Computed values

* freestanding (001)-oriented Hf0.5Zr0.5O2 thin film 6 cation layers thick, cut from the ferroelectric orthorhombic Pca2_1 phase, polar c axis, alternating Hf and Zr planes, 1 H2O adsorbed on each surface per 26 Å² cell, surfaces labeled by the as-cut polarization: r²SCAN on r²SCAN+rVV10 geometries (remark: not checked against measurements; the film left that phase as it relaxed, and what it became depends on the search) surface excess energy per unit area relative to the parent crystal and gaseous H2O at 0 K, averaged over both sides 0.518 J/m², total energy referenced to the bulk monoclinic (P21/c) crystal and isolated H2O molecules at T = 0 K 197.9 meV per cation
* a free-standing (001) film of 6 cation layers cut from tetragonal (P42/nmc) HfO2, indexed on a 3.6 × 3.6 × 5.2 Å cell, with 1 × (3 O replaced by 2 N) on each face per 25 Å² cell: PBEsol on r²SCAN+rVV10 geometries (remark: not checked against measurements; the film left that phase as it relaxed, and what it became depends on the search) slab excess energy over the bulk crystal and isolated NH3 and H2O at 0 K, divided by the combined area of both faces 4.354 J/m², E − E_ref (ref.: bulk monoclinic P21/c with isolated NH3 and H2O at 0 K) 1286.3 meV per cation, E_sub per 2 N replacing 3 O (bare film reference, NH3 source, H2O by-product, negative if favorable) 4.618 eV, magnitude of the vacuum-level step across the film 0.00 eV
* freestanding (100)-oriented tetragonal ZrO2 (P42/nmc) thin film with a thickness of 8 cation layers, orientation referred to a 3.6 Å × 3.6 Å × 5.2 Å cell, in-plane strain ε_xx = ε_yy = -3%, uncovered faces: LDA on r²SCAN+rVV10 geometries (remark: not checked against measurements; the film left that phase as it relaxed, and what it became depends on the search) slab excess energy over the equally strained bulk, divided by the combined area of both faces 1.671 J/m², energy difference ΔE relative to the undeformed monoclinic (P21/c) bulk crystal 519.6 meV per cation, magnitude of the vacuum-level step across the film 0.00 eV